{"compound": "(010) NbCo surface", "space_group": "Pnma, no. 62", "system": "7.9 Å film", "method": "HSE06", "calculated band gap [eV]": 0.00}
{"compound": "LaCr4Se8", "space_group": "R-3m", "system": "V substituting for Cr (site 2 of 2), 1 in 8", "method": "r2SCAN", "remark": "doubtful: it includes the strain energy of another functional's geometry", "substitution energy [eV]": -0.47}
{"compound": "CuAgGa₂Se₄", "space_group": "I4̄, no. 82", "method": "r2SCAN", "shear modulus (Hill average) [GPa]": 23.91, "Young's modulus (Hill average) [GPa]": 63.76, "energy of mixing from CuGaSe2 and AgGaSe2 in the I-42d structure [meV/atom]": 10.98, "Poisson's ratio (Hill average)": 0.334, "longitudinal speed of sound in a polycrystal [km/s]": 4.144, "transverse speed of sound in a polycrystal [km/s]": 2.070}
{"compound": "AgCu₂PS₄", "space_group": "Pmn2₁, no. 31", "system": "Ni_Ag defect, 1 in 4", "method": "vdW-DF2", "remark": "doubtful: it includes the strain energy of another functional's geometry", "substitution energy [eV]": 0.37}